DFT results

Q: What does r²SCAN give for Pt15CuZn4 (space group P4/mmm)?
A: The N(EF) is 0.82 per eV per atom.

Q: What does HSE give for K6BaCl8 (space group Fm-3m)?
A: The computed band gap is 6.6 eV.

Task: estimate the r²SCAN shifted to the HSE06 gap result for RbBaBiO4 (space group I4mm).
Answer: ordinary index no at 589 nm (E ⊥ c) 2.12 and index of refraction along c at a wavelength of 589 nm 2.22

Task: estimate the r²SCAN result for K2CeCu2S4 (space group C2/m).
Answer: CBM effective mass 20.00 mₑ

Task: estimate the r²SCAN result for NiInSn3 (space group C2/m).
Answer: interband imaginary permittivity ε″ at 0.5 eV 103, interband imaginary permittivity ε″ at 0.75 eV 85, interband imaginary permittivity ε″ at 1 eV 79, interband imaginary permittivity ε″ at 1.25 eV 80, interband imaginary permittivity ε″ at 1.5 eV 62 and interband imaginary permittivity ε″ at 2 eV 35

Task: estimate the r²SCAN result for Sr2PbV2O8 (space group R3m).
Answer: distance between the nearest vanadium and oxygen atoms 1.69 Å, distance between the nearest lead and oxygen atoms 2.39 Å and distance between the nearest strontium and oxygen atoms 2.43 Å

Q: What does r²SCAN give for Ca2MgIn5 (space group I4/mmm) (remark: metallic, and in good metals electrons carry most of the heat)?
A: The bulk-to-shear modulus ratio is 1.40, the longitudinal elastic wave velocity (vl) is 3.89 km s⁻¹, the speed of sound (transverse waves) is 2.35 km s⁻¹, the Debye sound velocity vD is 2.60 km s⁻¹, the Debye temperature (ΘD) is 263 K and the κL,min is 0.55 W/mK.

Q: What does r²SCAN give for Sc5IrCu4 (space group P4/mmm)?
A: The average Bader volume per Sc atom is 11.1 Å3, the average Bader volume per Ir atom is 25.6 Å3 and the average Bader volume per Cu atom is 21.9 Å3.

Task: estimate the r²SCAN result for Mg4AgIn7 (space group C2/m).
Answer: ΔHf -0.1 eV/atom

Task: estimate the r²SCAN result for ZrV2Mn3 (space group P4/mmm).
Answer: Re(ε) at 633 nm 5.5 and absorptive part ε2 of the complex permittivity for 633 nm light 20

Task: estimate the r²SCAN result for Fr3(B12H12)At (space group R-3m).
Answer: valence-band separation Ev1 − Ev2 0.00 eV

Q: What does r²SCAN give for Ag7Te (space group Fm-3m)?
A: The elastic stiffness constant C11 is 98.2 GPa, the elastic stiffness constant C12 is 80.5 GPa and the elastic stiffness constant C44 is 31.0 GPa.